crystal; symmetry; theory; remark; result
CrKTeO6; No. 149; r²SCAN; -; volume 15 Å³ per atom
W3BC; Cmcm; r²SCAN; -; "lightness (L*) 81; CIE 1976 a* coordinate -1; CIE b* 5; colour coordinate C* (CIELAB) 5"
MnLaSb2; No. 129; r2SCAN+rVV10; -; net magnetization 0.0 Bohr magnetons per atom
Np(IO3)4; P42/n; r2SCAN+rVV10; elastically unstable; "elastic modulus c11 43.3 GPa; elastic modulus c12 28.7 GPa; elastic modulus c13 20.5 GPa; elastic modulus c33 132 GPa; elastic modulus c44 -1.4 GPa; elastic modulus c66 18.1 GPa"
ScY2; No. 160; r²SCAN; -; "4d-projected electron count per Y site in the occupied bands 2.1; normalized first moment of the occupied Y 4d projected density of states about E_F -1.02 eV; 3d-projected electron count per Sc site in the occupied bands 1.7; normalized first moment of the occupied Sc 3d projected density of states about E_F -0.82 eV"
C18H18GeSn; No. 2; r2SCAN+rVV10; -; "mean Sn Bader volume 21.4 Å³; mean Ge Bader volume 20.8 Å³; mean C Bader volume 11.9 Å³; mean H Bader volume 7.5 Å³"
In2Ni4Y3; No. 12; r²SCAN; -; "Re ε_r at 633 nm wavelength -2.9; imaginary dielectric function ε_2(633 nm) 17"
V4MnNiO12; No. 5; r2SCAN+U; -; "E_above_hull 1 meV/atom; density 3.47 g cm⁻³"
Hf4Zn2CN; P-3m1; r²SCAN; -; Fermi-level density of states 0.44 per eV per atom
AuMnAsO; No. 129; r²SCAN; -; largest spin magnetic moment in an atom-centered sphere 3.73 μB
Cd2SeS; No. 156; r2SCAN+rVV10; -; "EFG tensor eigenvalue V_zz for Se 2.63 ×10²¹ V/m²; (V_xx − V_yy)/V_zz at the Se site 0.00; EFG tensor eigenvalue V_zz for S -0.90 ×10²¹ V/m²; (V_xx − V_yy)/V_zz at the S site 0.00; S quadrupolar coupling magnitude 1.51 MHz; S NQR frequency ν_NQR (highest line) 0.757 MHz"
AuCsI6; No. 2; r2SCAN+rVV10; -; "electron effective mass along a direction 15° from [10−1] 0.80 mₑ; electron effective mass at 13° from the b axis 0.90 mₑ; electron effective mass along a direction 24° from [101] 11 mₑ"
Cu4CaSi2; No. 65; r²SCAN; -; "Ca 3d projected DOS at the Fermi level (states/eV per Ca atom) 0.34; Cu 3d projected DOS at the Fermi level (states/eV per Cu atom) 0.10; Si 3p projected DOS at the Fermi level (states/eV per Si atom) 0.38"
WTeO6; No. 148; r²SCAN; -; "mean W Bader volume 8.5 Å³; mean Te Bader volume 8.1 Å³; mean O Bader volume 13.5 Å³"
C15 TbMn2; Fd-3m; r²SCAN; -; "average Bader charge of Tb 1.22 e; average Bader charge of Mn -0.61 e"
Ti6MoAl5; Cmmm; r²SCAN; -; formation energy -0.4 eV/atom
La3CBi; Cmmm; r2SCAN+rVV10; -; "La 5d projected DOS at the Fermi level (states/eV per La atom) 0.88; La 4f projected DOS at the Fermi level (states/eV per La atom) 0.098; C 2p projected DOS at the Fermi level (states/eV per C atom) 0.12; Bi 6s projected DOS at the Fermi level (states/eV per Bi atom) 0.009; Bi 6p projected DOS at the Fermi level (states/eV per Bi atom) 0.15"
AuSc3N; No. 15; r²SCAN; -; "mean Sc Bader volume 11.0 Å³; mean Au Bader volume 36.7 Å³; mean N Bader volume 14.4 Å³"
Y3MoC3; Cmcm; r²SCAN; -; "mean Y Bader volume 15.1 Å³; mean Mo Bader volume 21.0 Å³; mean C Bader volume 18.1 Å³"
Co3Pt; I4/mmm; r²SCAN; -; "C_abs/V of a small sphere in water (400–700 nm) 12 μm²/μm³; C_abs/V of a small sphere in water (700–1350 nm) 3.7 μm²/μm³"
Ag4CuMg5; No. 123; r²SCAN; -; "ħω_p (intraband, unscreened) 8.35 eV; minimum Drude plasma frequency over polarization directions 8.17 eV; energy of the lowest-lying plasmon 8.55 eV; quasi-static Q_LSPR (−ε_1/ε_2) at 633 nm 0.62; solar absorptivity of the opaque material 18 %; luminous transmittance T_lum for a 10 nm thin film 20 %"
Sn6Fe4Y; No. 121; r²SCAN; -; DOS at E_F with SOC 0.38 per eV per atom
Sc2LaP3; No. 164; r²SCAN; -; incompressibility 90 GPa
FrKMnBr4; P21/m; r2SCAN+U+rVV10; -; "hole eff. mass (b direction) 0.49 mₑ; hole effective mass along the a axis 9.4 mₑ"